Computed values

CH3NC(CH2)NCH3 adsorbed on Si-terminated MnP-type RhSi(011) (axes b < a < c)
functional: rev-vdW-DF2
shortest C–Rh bond length between adsorbate and surface: 2.36 angstrom
shortest N–Si bond length between adsorbate and surface: 1.80 angstrom
C–C bond length in the adsorbate: 1.40 angstrom
longest intra-adsorbate C-N bond length: 1.47 angstrom

cyclo[C(CHCH2)CHCHCHCH] adsorbed on Rh(211)
functional: rev-vdW-DF2
shortest C–Rh bond length between adsorbate and surface: 2.11 angstrom
r_max(C–C), adsorbate-internal bonds: 1.48 angstrom

CCCC adsorbed on the Al/Rh termination of RhAl(110)
functional: rev-vdW-DF2
shortest C–Rh bond length between adsorbate and surface: 2.08 angstrom
shortest C–Al bond length between adsorbate and surface: 2.13 angstrom
r_max(C–C), adsorbate-internal bonds: 1.38 angstrom